We ran PBEsol on rhombohedral InHf$_2$N (R3m) and found that its average volume per atom is 16.4 Å3/atom.
We ran r2SCAN on the (11-20) surface of AuSn2Bi (R-3m) (4.2 Å film) and found that its surface energy is 0.38 J/m².
We ran r2SCAN+SOC on the (11$\bar{2}$0) trigonal Ga$_2$AgAu$_2$Sc surface (P$\bar{3}$m1) (d$_{slab}$ = 4.4 Å) and found that its density of states within about 0.2 eV of the Fermi energy is 0.553 states/eV per atom.
We ran PBEsol on a neutral Rh vacancy (8-fold site) in Hf3Rh4In (R-3m) (32-atom cell, from the pure elements) and found that its E$_f$ is 1.49 eV.
We ran r2SCAN on a sheet of CoPtSe4 (P2/m) (2 layers) and found that its WF is 5.70 eV.
When aluminum-site lead in tetragonal Al$_2$Cu$_2$PtIrTi$_2$ (P$\bar{4}$m2) (1/8 substitution) is calculated with PET-MAD-S 1.6 (machine-learned potential), the ΔE$_{sub}$ is 2.13 eV.
We ran PBEsol on As substituting for C (site 1 of 3) in Si4C3Ge (Pmn21) (1 in 12) and found that its density of states within about 0.4 eV of the Fermi energy is 0.187 states/eV per atom.
We ran r2SCAN on monoclinic Au$_2$SiO$_3$ (Cc) and found that its strong optical absorption onset E$_{onset}$ at 10 μm⁻¹ is 3.051 eV, its R at 589 nm is 18.16 %, its refractive index at a wavelength of 589 nm is 2.482, its 589 nm extinction coefficient is 0.086, its refractive index at a wavelength of 193 nm is 1.922 and its 193 nm extinction coefficient is 1.022.
We ran r2SCAN on bismuth at a substitutional site in trigonal Se (P3$_1$21) (1/27 substitution) and found that its theoretical largest gap near E$_F$ is 0.278 eV and its theoretical HOMO-LUMO gap is 0.000 eV. In experiments on undoped Se (P3121), the band gap is 1.8 eV (298 K).
When the (001) surface of SrMg2Rh (Cmcm) (16.0 Å film) is calculated with HSE06, the theoretical E$_g$ is 0.00 eV.
When oxygen-site silicon (next to 3 Ga) in rhombohedral ZnGaInO$_4$ (R3m) (1/28 substitution) is calculated with MACE-MPA-0 (machine-learned potential), the ΔE$_{sub}$ is 6.06 eV.
When Fe substituting for Co (next to 6 Co, 5 Ni and 1 Pd) in Co3PdNi4 (Pm) (1 in 12) is calculated with PBEsol, the density of states within about 0.4 eV of the Fermi energy is 1.183 states/eV per atom, the near-E$_F$ spin polarization is -67.40 %, the total spin moment per cell is 33.22 μ_B and the largest local spin magnetic moment μ$_{spin}$ is 2.739 μ_B.